Compound & Case & Method & Remark & gas-phase electronic contribution to ΔG‡ at 25 °C [kJ mol⁻¹] & Continuum solvation contribution to ΔG‡ at 25 °C [kJ mol⁻¹] & ΔZPE‡ at 25 °C [kJ mol⁻¹] & Thermal enthalpy contribution to the Gibbs free energy of activation at 25 °C [kJ mol⁻¹] & -TΔS term in the Gibbs free energy barrier at 25 °C [kJ mol⁻¹] \\
\hline
aqueous Ge–N bond cleavage by HF and H3O⁺ in the GeF3-NHGe(OH)3 cluster model of an oxidized germanium nitride surface & microsolvated by 3 additional H2O, c(preassociated etchant) = 1 mol/L, associative path & ωB97M-V/SMD//B3LYP-D4 & this method missed its lab check; rough, as its top isn't a saddle & 2.7 & 65.8 & -13.9 & 0.9 & -4.6 \\
F⁻-induced Si–N bond scission in the SiCN model cluster SiF3-N(CH3)SiH3 in water & extra explicit waters: 3, etchant: 1 M, mechanism: associative & ωB97M-V/SMD//B3LYP-D4 & this method missed its lab check; ωB97M-V's Si-N barriers are far below those from measured etch rates & 59.9 & -24.3 & -8.4 & -6.2 & 15.4 \\
Si–N bond scission by N(CH3)4⁺/OH⁻ in water for the Si(NHSiH3)F2-NHSiH3 cluster model of silicon nitride & microsolvated by 3 additional H2O, c(preassociated etchant) = 1 mol/L, associative path & ωB97M-V/SMD//B3LYP-D4 & this method missed its lab check; ωB97M-V's Si-N barriers are far below those from measured etch rates & 75.4 & -10.6 & -13.0 & -1.2 & 1.5 \\
F⁻-induced Zr–O bond scission in the ZrO2 model cluster Zr(OH)3-OZr(OH)3 in water & with 3 extra explicit water molecules and 1 M etchant, route where the new group first attaches to the metal & ωB97M-V/SMD//B3LYP-D4 & this method missed its lab check; the metal has fewer neighbors than in many solids, so may react far more easily than its film; the metal may hold too few waters; ωB97M-V's barriers on metals are below measured ones; forms with a further bridge, which can be much lower, were left out & 46.5 & -1.3 & 4.2 & -4.4 & 8.6 \\
oxidation of the Ge–Si bond in SiGe (modeled as a GeH(SiH3)2-SiH3 cluster) by H2O2 together with F⁻ in aqueous solution & multi-step oxidation pathway, 3 extra explicit waters, 1 mol L⁻¹ pre-associated etchant & ωB97M-V/SMD//B3LYP-D4 & this method missed its lab check; ωB97M-V's barriers for Ge and SiGe are far above those from measured etch rates & -32.4 & 79.4 & -2.5 & 5.0 & 42.4 \\
F⁻-induced Y–O bond scission in the Y2O3 model cluster Y(OH)F(H2O)-OY(OH)2(H2O) in water & with 3 extra explicit water molecules and 1 M etchant, route where the new group first attaches to the metal & ωB97M-V/SMD//B3LYP-D4 & this method missed its lab check; rough, as its top isn't a saddle; the metal has fewer neighbors than in many solids, so may react far more easily than its film; the metal may hold too few waters; ωB97M-V's barriers on metals are below measured ones; forms with a further bridge, which can be much lower, were left out & 83.9 & -45.3 & -2.8 & 1.0 & -2.6 \\
Si-Si bond breaking in SiH-Si by OH⁻/N(CH3)4⁺ in water, corner site, ten-atom Si cage with H termination, (111)-face cluster model & microsolvated by 3 additional H2O, c(preassociated etchant) = 1 mol/L, associative path & ωB97M-V/SMD//B3LYP-D4 & this method missed its lab check & -74.2 & 58.5 & 7.3 & -0.4 & 58.7 \\
the aqueous cleavage of the Ge-O bond of GeF3-OGe(OH)3 (a cluster model of GeO2) by H2O2 (keeping its O-O bond) & 3 further explicit waters, etchant at 1 mol/L, associative path & ωB97M-V/SMD//B3LYP-D4 & this method missed its lab check & 86.6 & -35.8 & -3.8 & -0.5 & 0.1 \\